Computed values

[r2SCAN molecular dynamics] hydroxylated monoclinic HfO2(001), with 7.6 bridging OH per nm², after adding 7.6 HF per nm², one impact of a neutral 25 eV Ar atom, normal impact, in-plane distance from the aim point 1.80 Å for H (height 0.1 Å) and 0.96 Å for F (depth 0.9 Å), sample at 0 K, depths referenced to the topmost host atom, negative outward (remark: the total energy wasn't well conserved; one trajectory, not a mean): kinetic energy of the target slab 303.8 fs into the simulation = 7.96 eV
[r2SCAN molecular dynamics] amorphous SiO2 with 4.1 Si-CH3 per nm², one impact of a neutral 50 eV Ar atom, incident along the normal, on a line that passes 0.98 Å from H 1.2 Å above the top and 1.54 Å from H 1.4 Å above the top, slab at 0 K, depths below the host's highest atom, negative above it (remark: the total energy wasn't well conserved; one trajectory, not a mean; a learned potential made the glass): kinetic energy of the target slab 0.8 fs into the simulation = 0.00 eV, kinetic energy of the target slab 5 fs into the simulation = 0.00 eV, kinetic energy of the target slab 9.2 fs into the simulation = 0.09 eV, kinetic energy of the target slab 13.6 fs into the simulation = 1.17 eV, kinetic energy of the target slab 18 fs into the simulation = 3.31 eV, kinetic energy of the target slab 22.8 fs into the simulation = 5.40 eV
[r2SCAN molecular dynamics] single-layer WS₂, one impact of a neutral 15 eV Ar atom, 0° off normal, aimed 0.1 Å from the center of the most open top-layer hollow, initial line of flight 1.73 and 1.87 Å from two top S atoms, T_sub = 0 K, depth w.r.t. the uppermost host atom (+ below, − above) (remark: one trajectory, not a mean): kinetic energy of the target slab 72.1 fs into the simulation = 3.65 eV, kinetic energy of the target slab 86 fs into the simulation = 2.50 eV, kinetic energy of the target slab 96.9 fs into the simulation = 2.92 eV, kinetic energy of the target slab 107.2 fs into the simulation = 2.57 eV, kinetic energy of the target slab 151.4 fs into the simulation = 3.72 eV
[r2SCAN molecular dynamics] clean Si₀.₅Ge₀.₅(100) with the p(2×2) buckled-dimer reconstruction, one impact of a neutral 50 eV Ar atom, incident 75° off normal, on a line 1.37 Å from Ge 1.4 Å below the top and 1.78 Å from Si 0.9 Å below the top, slab at 0 K, depth measured down from the highest host atom, negative above it (remark: one trajectory, not a mean): kinetic energy of the target slab 201.9 fs into the simulation = 0.95 eV, kinetic energy of the target slab 242.6 fs into the simulation = 1.12 eV
[r2SCAN molecular dynamics] Si(100)-(2×1):Cl with one Cl per dimer Si atom, one impact of a neutral 25 eV Xe atom, normal incidence, impact parameter 1.91 Å to Si (1.2 Å below the top) and 0.14 Å to another Si (2.5 Å below the top), slab at 0 K, depths below the host's highest atom, negative above it (remark: one trajectory, not a mean): kinetic energy of the target slab 67.8 fs into the simulation = 2.25 eV, kinetic energy of the target slab 79.7 fs into the simulation = 2.21 eV, kinetic energy of the target slab 95.3 fs into the simulation = 2.88 eV, kinetic energy of the target slab 134.3 fs into the simulation = 7.80 eV, kinetic energy of the target slab 282.7 fs into the simulation = 5.62 eV, kinetic energy of the target slab 408.7 fs into the simulation = 5.05 eV
[r2SCAN molecular dynamics] clean W(100) surface, one impact of a neutral 25 eV He atom, perpendicular impact on a slab at 0 K, lateral offsets of 1.45 and 1.70 Å from two uppermost W atoms, depth positive below the highest host atom and negative above (remark: one trajectory, not a mean): kinetic energy of the target slab 13.1 fs into the simulation = 0.38 eV, kinetic energy of the target slab 31.6 fs into the simulation = 4.63 eV, kinetic energy of the target slab 49.7 fs into the simulation = 3.72 eV, kinetic energy of the target slab 67.6 fs into the simulation = 3.73 eV, kinetic energy of the target slab 82.5 fs into the simulation = 3.10 eV, kinetic energy of the target slab 126.7 fs into the simulation = 4.64 eV
[r2SCAN molecular dynamics] bare TiN(100), one impact of a neutral 50 eV Ar atom, incident at 30° from the normal, on a line that passes 0.06 Å from N at the top and 1.98 Å from Ti 0.2 Å below the top, slab at 0 K, depths below the host's highest atom, negative above it (remark: one trajectory, not a mean): kinetic energy of the target slab 26.3 fs into the simulation = 7.01 eV, kinetic energy of the target slab 27.5 fs into the simulation = 9.50 eV, kinetic energy of the target slab 62.8 fs into the simulation = 17.16 eV, kinetic energy of the target slab 150.7 fs into the simulation = 13.32 eV, kinetic energy of the target slab 193.5 fs into the simulation = 12.77 eV, kinetic energy of the target slab 219.7 fs into the simulation = 9.99 eV